Computed values

K3Dy2YO6 (C2/m) by r²SCAN -> NN Dy–O separation 2.30 Å, NN Y–O separation 2.30 Å, NN K–O separation 2.78 Å